[ωB97M-V//ωB97X-D3(BJ)] gas-phase dissociation C2HF3⁻ → CHF=CF + F⁻, parent molecule: trifluoroethylene (remark: not checked against measurements; the ion is at best metastable): dissociation energy (T = 0 K) = 1.61 eV
[DFT (LDA)] layered hexagonal (held flat) GaN with La on 4.17% of the cation sites, stress-free, one quasi-random Ga46La2N48 cell (remark: the same calculation in HSE06 missed its lab check): computed band gap (counting any defect levels) = 1.52 eV
[HSE06 at r²SCAN's lattice] monoclinic HfO2 (P21/c), C on O's site next to Mg on Hf's site, charge -2, at a 3-fold site of O, C1 symmetry, atom: the defect's C, with 1 O and 3 Hf as neighbours: largest wavenumber from the one-atom partial Hessian (rest of the lattice frozen) = 767 cm⁻¹
[DFT-r2SCAN] indium gallium oxide (amorphous, 3 In per 1 Ga), O atom (bonded to 1 In and 2 Ga; 3.00 Å from the defect) at an O vacancy holding one H (charge -1; as H on metal; the missing O was bonded to 1 In and 2 Ga; nearest metals Ga at 1.7 Å, Ga at 1.9 Å, In at 2.0 Å, In at 3.2 Å and Ga at 3.2 Å) (remark: such values missed their lab check; a learned potential made the glass; it may ionize in a larger cell; metals trap two of the electrons, and in HSE06 such forms are almost never as stable as charge +1): nuclear quadrupole coupling constant C_Q of ¹⁷O = 4.50 MHz, asymmetry parameter η of the electric field gradient tensor = 0.81
[RPBE on rescaled r²SCAN geometries] Mo (Im-3m), interstitial B, most stable site, B next to 6 Mo, B taken from α-rhombohedral B (remark: the same calculation in r2SCAN missed its lab check on heats of solution): dissolution energy neglecting zero-point vibrations = 1.53 eV
[ωB97M(2)//PBE0-D3(BJ)] the gas-phase reaction Li(Me-amd) → Li + Me-amd, Me-amd: N,N'-dimethylacetamidinato (remark: not checked against measurements): DH_298 (bond dissociation enthalpy) = 366.9 kJ/mol
[B3LYP-D4/C-PCM] second intermediate in the aqueous cleavage of the P-O bond of PO(OH)2-OPO(OH)2 (a cluster model of phosphosilicate glass) by HF with H3O⁺, 3 further explicit waters, etchant at 1 mol/L, its parts already together, associative path; at this point: adduct: P–O distance to the leaving group = 1.694 angstrom, P-F bond length (entering group) = 1.673 angstrom, new bond–leaving group bond angle = 179 °
[r²SCAN on r²SCAN+rVV10 geometries] amorphous Al2O3 with 7.2 OH per nm², surface Al atom (bonded to 5 O, and to N of the adsorbate; 1.8 Å below the adsorbate-free surface's top heavy atom) beside intact adsorbed SiH2(NMe2)2, coverage 0.90 per nm² (remark: one small patch, and a learned potential made the glass; the surface is metastable, as it has a lower form): ground-state QTAIM charge of Al = 2.51 e, Q_Bader of Al (final state, incl. core-hole charge) = 2.90 e
[CCSD(T)//ωB97X-D3(BJ)] vapor-phase In(AsH₃) splitting into one indium atom and AsH₃ (remark: not checked against measurements): energy required to break the bond at T = 0 K = -0.02 eV
[dielectric-dependent range-separated hybrid r²SCAN] As-for-P substitution in suspended monolayer black phosphorus: stable charge state at midgap Fermi level = 0.00 e, only stable charge state = 0.00 e
[r²SCAN molecular dynamics] Si(100)-(2×1):Cl surface (one Cl per dimer atom) after substitution of F for Cl at 3.4 sites/nm², recoil ejection of SiF from the surface, SiF with 3 Si-Si bonds to the surface given 8.091 eV of translational energy straight out along the normal, its Si starting 1.93 Å under the highest atom, single run in a 1.18 nm² cell at 0 K: restoring force on the SiF group at t = 112.05 fs = 0.57 eV/Å, restoring force on the SiF group at t = 141.48 fs = 0.36 eV/Å
[transition-state theory on r²SCAN+rVV10] amorphous SiO₂ with 4.1 OH/nm², MoCl5 adsorbed on a full inhibitor layer of pivalic acid (bound by tBuCOOH + OH* → C5H9O2* + H2O; 2.8 per nm²), less one molecule per cell,, cell footprint 1.45 nm² (remark: not checked against measurements; one patch of a glass that a learned potential made; the slab has a lower form; with estimated vibrations): Arrhenius activation energy for molecular desorption (400 °C) = 1.03 eV, log10 of the prefactor of molecular desorption in s⁻¹ at 400 °C = 17.5, lg(k_des/s⁻¹), molecular desorption, T = 250 °C = 7.6, lg(k_des/s⁻¹), molecular desorption, T = 400 °C = 9.8, lg(k_des/s⁻¹), molecular desorption, T = 550 °C = 11.2